First-principles data

We ran r²SCAN on delafossite CuInO₂ in R-3m ([11-20], [1-100] shear strain component = +3.6%) and found that its minimum optical phonon frequency ω_min at the Γ point (imaginary modes negative) is 126.9 1/cm.